With HSE06, we obtain for α-CdP2 (under uniaxial strain of -1.5% in the [010] direction, other dimensions fixed) a theoretical band gap of 2.08 eV. When unstrained CdP2 (phase not stated) is measured, the band gap is 2.02 eV.
Calculations on CsKLi4Rb2Te4 (space group I4mm) (biaxial ε_∥ = +1.5%, (001) plane) with PBEsol yield a strain energy E_s of 1.456 meV per atom and an average in-plane normal stress (+ tensile, − compressive) of 0.487 GPa.
Calculations on Fr2AgGaF6 (space group Fm-3m) with DD-PBE0 yield a theoretical band gap of 6.97 eV.
Calculations on InIr2Ti (space group P4/mmm) with TPSS yield a near-Fermi-level density of states (DOS, window half-width ≈ 0.2 eV) of 0.515 states/eV per atom and an average v_F of 3.918 10⁵ m/s.
Calculations on BaN3Re (space group Cmcm) with SevenNet-l3i5 (machine-learned potential) yield an enthalpy of formation of -0.45 eV per atom.
Calculations on AlN3Sc2 (space group C2/c) with HSE06 yield a V/N of 10.4 Å^3/atom.
With LDA+U, we obtain for Br2CdCl4CsIn (space group C2) (in the unit cell of CsZnInBr2Cl4) a theoretical band gap of 3.24 eV.
Calculations on MoNb2RhRu4 (space group P4/mmm) with r2SCAN yield a V/N of 14.8 Å^3/atom.